r2SCAN+SOC gives the (100) surface of AuSn5P4 [I4/mmm] (7.8 Å film) (remark: doubtful: it includes the strain energy of another functional's geometry) a γ_surf of 0.50 J m⁻². r2SCAN+rVV10 gives a (110)-oriented W3Cr surface [Fm-3m, #225] (8.7 Å thick film) (remark: doubtful: it includes the strain energy of another functional's geometry) a γ_surf of 3.83 J m⁻². SevenNet-l3i5 (machine-learned potential) gives a (11-20)-oriented CoNiCu6 surface [P3m1, #156] (3.7 Å thick film) a γ_surf of 1.73 J m⁻². MACE-MPA-0+D3(BJ) (machine-learned potential) predicts that a (100)-oriented GeO2 surface [Pnma, #62] (9.7 Å thick film) has a γ_surf of 1.49 J m⁻². PET-OMat-S (machine-learned potential) gives the (11-20) surface of PtAgCu2 [R-3m] (4.1 Å film) a γ_surf of 1.48 J m⁻². SOGGA predicts that a (010)-oriented InGaSe3 surface [Cc, #9] (6.0 Å thick film) (remark: doubtful: it includes the strain energy of another functional's geometry) has a γ_surf of 0.27 J m⁻². DFT-PBEsol gives a (100)-oriented Sr2Pd4P3 surface [I-4m2, #119] (8.4 Å thick film) a γ_surf of 1.24 J m⁻². HISS predicts that a (100)-oriented Ca2Pd2Cu surface [Immm, #71] (4.2 Å thick film) (remark: doubtful: it includes the strain energy of another functional's geometry) has a γ_surf of 0.95 J m⁻². PET-OMat-S (machine-learned potential) gives a (100)-oriented ordered SrS0.2Se0.8 surface [I4/mmm, #139] (8.7 Å thick film) a γ_surf of 0.68 J m⁻². DFT-PBEsol gives a (11-20)-oriented VMoMnFeAl surface [R3m, #160] (8.1 Å thick film) a γ_surf of 2.89 J m⁻². r2SCAN+rVV10 predicts that a (10-10)-oriented YHfCoAs2 surface [P63mc, #186] (10.4 Å thick film) (remark: doubtful: it includes the strain energy of another functional's geometry) has a γ_surf of 2.12 J m⁻². DFT-PBEsol gives the (100) surface of ZnSe [Pmmn] (4.0 Å film) a γ_surf of 0.29 J m⁻². As measured, ZnSe (F-43m) has a surface energy of 0.6 J/m² ((110) face, fracture energy, fracture experiments). DFT-PBEsol gives a (100)-oriented Nb3MoCN2 surface [Immm, #71] (6.5 Å thick film) a γ_surf of 1.97 J m⁻². TM predicts that a (010)-oriented In3Ga2P4Sb surface [Cm, #8] (6.2 Å thick film) (remark: doubtful: it includes the strain energy of another functional's geometry) has a γ_surf of 0.72 J m⁻². DFT-r2SCAN predicts that a (100)-oriented SrMg2Rh2 surface [P4/mbm, #127] (11.6 Å thick film) has a γ_surf of 1.40 J m⁻². DFT-HSE06 gives the (110) surface of FrK2As [Fm-3m] (11.7 Å film) (remark: doubtful: it includes the strain energy of another functional's geometry) a γ_surf of 0.21 J m⁻².